Relaxed structures from a DFT study of N on B's site next to interstitial H in BN (P63/mmc); at the measured lattice

They can include metastable forms, forms that only their symmetry keeps from distorting, and reference structures, such as a clean host or a free molecule. Many lattices were held, and may come from another functional. Learned potentials proposed many of the starting structures, and made any amorphous part.

A supercell with the defect (83 B, 1 H and 85 N atoms, net moment 1 μB), relaxed in HSE06:
169
Lattice="-8.764 6.5056 -6.661 -8.764 6.5056 6.661 8.764 6.5056 -6.661" pbc="T T T"
N -0.001 11.566 -11.611
B -1.255 12.286 -11.565
N -1.252 13.732 -11.612
B 3.779 9.331 -8.332
B -6.247 9.406 -8.291
B -3.748 9.388 -8.303
B -1.245 9.37 -8.324
B 1.263 9.353 -8.337
N -4.998 10.122 -8.296
N -2.496 10.101 -8.312
N 0.01 10.081 -8.335
N 2.522 10.061 -8.342
B -2.506 11.546 -8.323
B -0.001 11.526 -8.339
B -5.011 11.567 -8.303
N -6.266 12.297 -8.302
N -3.758 12.278 -8.312
N -1.252 12.258 -8.334
B -6.277 13.743 -8.31
B -3.767 13.723 -8.323
B -1.263 13.703 -8.339
N -2.513 14.435 -8.336
N -5.02 14.452 -8.32
B -5.021 15.897 -8.324
N -6.272 16.625 -8.329
B 0.003 10.121 -5.082
N -2.501 11.567 -5.073
N 0.005 11.563 -5.143
B -1.245 12.292 -5.12
N -1.251 13.738 -5.14
B -2.502 14.458 -5.082
N -6.26 5.06 -4.995
N -3.755 5.06 -5.003
N -1.251 5.06 -5.009
N 1.253 5.06 -4.984
B -7.514 5.782 -4.982
B -5.008 5.783 -4.997
B -2.503 5.783 -5.003
B 0.002 5.783 -4.998
B 2.506 5.782 -4.957
N -7.511 7.228 -4.987
N -5.007 7.229 -4.993
N -2.503 7.229 -5.001
N 0.002 7.229 -5.004
N 2.506 7.228 -4.977
B -8.765 7.949 -4.982
B 3.759 7.95 -4.973
B 6.262 7.949 -4.958
B -6.26 7.951 -4.992
B -3.755 7.951 -5
B -1.25 7.952 -5.016
B 1.254 7.951 -5.007
N -8.763 9.396 -4.994
N -6.259 9.397 -4.992
N -3.754 9.398 -5.008
N -1.25 9.398 -5.047
N 1.254 9.397 -5.042
N 3.758 9.396 -5.003
B -10.015 10.119 -4.993
B -7.512 10.119 -4.995
B -5.007 10.12 -5.005
B -2.502 10.12 -5.047
B 2.507 10.119 -5.033
N -10.015 11.566 -4.993
N -7.511 11.566 -4.994
N -5.006 11.566 -5.011
B -8.763 12.289 -4.991
B -6.259 12.289 -5.001
B -3.754 12.289 -5.049
N -8.764 13.735 -4.984
N -6.259 13.735 -5.001
N -3.755 13.734 -5.049
B -10.016 14.459 -4.964
B -7.511 14.458 -4.99
B -5.007 14.457 -5.019
N -7.512 15.904 -4.985
N -5.007 15.903 -5.011
B -8.764 16.628 -4.955
B -6.26 16.626 -4.997
N 3.757 5.059 -4.917
B 5.013 5.78 -4.88
N 5.01 7.227 -4.938
N -10.016 15.904 -4.934
N 6.261 5.06 -4.803
H -1.843 11.94 -2.696
N -1.014 12.414 -2.392
B 0.06 11.605 -1.927
B -1.171 13.751 -1.93
B -2.486 2.84 -1.68
N -3.74 3.563 -1.664
N -1.247 3.596 -1.669
B -6.257 5.005 -1.685
B -3.751 5.018 -1.67
B -1.255 5.046 -1.661
N -7.511 5.733 -1.688
N -5.009 5.733 -1.683
N -2.509 5.765 -1.664
N -0.014 5.793 -1.654
B -7.528 7.178 -1.687
B -5.026 7.178 -1.684
B -2.518 7.215 -1.657
B -0.026 7.247 -1.654
N -8.775 7.912 -1.685
N -6.281 7.897 -1.679
N -3.781 7.913 -1.677
B -6.302 9.338 -1.65
B -11.281 9.375 -1.673
B -8.785 9.357 -1.683
B 1.223 9.416 -1.676
N -12.528 10.105 -1.662
N -10.028 10.091 -1.679
N -7.537 10.076 -1.677
N -0.034 10.16 -1.728
B -10.02 11.537 -1.673
B -7.527 11.522 -1.683
N -6.272 12.239 -1.68
N -11.263 12.269 -1.658
N -8.767 12.255 -1.679
B -11.258 13.715 -1.653
B -8.756 13.7 -1.672
B -6.246 13.684 -1.663
N -10.005 14.43 -1.663
N -7.497 14.413 -1.671
N -2.468 14.388 -1.729
B 0.022 2.9 -1.647
N 1.264 3.629 -1.626
B 1.247 5.074 -1.639
N -1.285 7.982 -1.642
N 1.228 7.967 -1.649
B -3.822 9.346 -1.595
B -1.293 9.446 -1.603
N -5.064 10.056 -1.585
B -5.053 11.489 -1.597
B -15.004 11.566 -1.646
B -12.515 11.551 -1.649
N -13.755 12.284 -1.63
B -3.708 13.641 -1.605
B -13.753 13.731 -1.633
N -12.504 14.448 -1.64
N -4.971 14.376 -1.648
N -14.995 14.467 -1.635
N -2.607 10.114 -1.465
N -3.783 12.163 -1.467
N -2.701 11.422 -0.98
N -6.258 5.06 1.613
B -7.51 5.782 1.571
B -5.007 5.783 1.647
N -7.511 7.228 1.595
B -8.763 7.952 1.575
N -11.267 9.398 1.617
N -8.763 9.397 1.621
B -12.519 10.12 1.643
B -10.015 10.12 1.629
N -2.503 2.891 1.673
B -3.754 3.613 1.663
N -3.755 5.06 1.66
B -2.503 5.783 1.672
N -5.007 7.229 1.665
N -2.504 7.229 1.69
B -6.26 7.951 1.651
B -3.756 7.952 1.7
N -6.26 9.396 1.683
N -3.755 9.397 1.742
B -7.511 10.119 1.663
B -5.007 10.119 1.729
B -2.503 10.124 1.781
N -7.468 5.798 4.974
B -7.473 7.242 4.981
N -8.717 7.973 4.969
